First-principles data

crystal & symmetry & case & theory & remark & result \\
\hline
TiN (titanium nitride) & - & point defect S$_{N}$, 1/16 substitution & PBE & - & near-Fermi-level density of states (DOS, window half-width ≈ 0.4 eV) 0.408 states/eV per atom \\
NbSiC$_2$ & P3m1 & point defect P$_{Si}$ (site 1 of 3), 1/9 substitution & PBE & - & near-Fermi-level density of states (DOS, window half-width ≈ 0.4 eV) 0.379 states/eV per atom \\
Ti5Si3 & P63/mcm & neutral Ti interstitial, 32-atom cell & r2SCAN & - & near-Fermi-level density of states (DOS, window half-width ≈ 0.4 eV) 0.698 states/eV per atom \\
C54 titanium disilicide & - & point defect V$_{Ti}^{0}$, 36-atom simulation cell & r2SCAN & - & near-Fermi-level density of states (DOS, window half-width ≈ 0.4 eV) 0.378 states/eV per atom \\
Mn$_3$Co$_2$Ni$_7$ & P2/m & point defect V$_{Ni}^{0}$ (site 2 of 5), 24-atom simulation cell & r2SCAN & - & near-Fermi-level density of states (DOS, window half-width ≈ 0.4 eV) 0.684 states/eV per atom; DOS spin polarization near E$_F$ -47.48 %; net μ$_{spin}$ per cell 38.45 μB; max. atomic spin moment m$_s$ 3.608 μB \\
ThCr2Si2-type BaCo$_2$As$_2$ & I4/mmm & point defect Zn$_{Co}$, Zn doping level: 25% & LDA & - & near-Fermi-level density of states (DOS, window half-width ≈ 0.4 eV) 0.871 states/eV per atom; DOS spin polarization near E$_F$ -4.52 %; net μ$_{spin}$ per cell 1.385 μB; max. atomic spin moment m$_s$ 0.485 μB \\
PdNi$_3$Si$_4$ & Pm & point defect Si$_{Ni}^{0}$ (site 3 of 3), 32-atom simulation cell & LDA & - & near-Fermi-level density of states (DOS, window half-width ≈ 0.4 eV) 0.326 states/eV per atom \\
TiNbAlC & P$\bar{3}$m1 & point defect N$_{C}$ (next to 6 Nb), N doping level: 12.5% & PBEsol & - & near-Fermi-level density of states (DOS, window half-width ≈ 0.4 eV) 0.339 states/eV per atom \\
Ir$_4$ZnAlB$_4$ & C2/m & - & PW91 & - & near-Fermi-level density of states (DOS, window half-width ≈ 0.4 eV) 0.229 states/eV per atom \\
NbMoSSe3 & P3m1 & - & PBE+D3(BJ) & doubtful & near-Fermi-level density of states (DOS, window half-width ≈ 0.4 eV) 0.412 states/eV per atom \\
FeB-type titanium monosilicide & - & point defect H$_{i}^{0}$, 32-atom simulation cell & optB86b-vdW & - & near-Fermi-level density of states (DOS, window half-width ≈ 0.4 eV) 0.416 states/eV per atom \\
NbW$_2$Mo & C2/m & point defect V$_{W}^{0}$, 32-atom simulation cell & rSCAN & - & near-Fermi-level density of states (DOS, window half-width ≈ 0.4 eV) 0.579 states/eV per atom \\
Sc2PCl3 & P4/mmm & - & PBE & doubtful & near-Fermi-level density of states (DOS, window half-width ≈ 0.4 eV) 0.293 states/eV per atom \\
Ti3CN2 & P-3m1 & - & AM05 & - & near-Fermi-level density of states (DOS, window half-width ≈ 0.4 eV) 0.364 states/eV per atom \\
AlCu & R$\bar{3}$m & point defect Pd$_{Cu}$, 1/16 substitution & PBE & - & near-Fermi-level density of states (DOS, window half-width ≈ 0.4 eV) 0.321 states/eV per atom \\
TaMoN$_2$ & P$\bar{3}$m1 & point defect Sn$_{Mo}$ (site 1 of 2), 1/8 substitution & PBE & - & near-Fermi-level density of states (DOS, window half-width ≈ 0.4 eV) 0.413 states/eV per atom \\